a free-standing (100) film of 6 cation layers cut from polar orthorhombic (Pca21) HfO2, polar axis c, 1×2 cell, bare, doped with 1 Si for Hf per 51 Å² cell, dopants in the middle layers | one-shot HSE06 on r2SCAN+rVV10 orbitals and geometries (remark: not checked against measurements; includes the doped film's leaving its phase) | E_sol (α-cristobalite in, m-HfO2 out) 0.469 eV per Si
unsupported (101) nanosheet comprising 6 cationic layers of t-ZrO2 (P42/nmc), indexed on a 3.6 × 3.6 × 5.2 Å cell, bare, doped with 1 Si for Zr per 45 Å² cell, dopants in the second cation layer | r2SCAN+rVV10 (remark: not checked against measurements) | E_sol (α-cristobalite in, m-ZrO2 out) 0.734 eV per Si | change in the vacuum level difference across the slab relative to the undoped slab (surface closer to the dopants minus surface farther away) 0.12 eV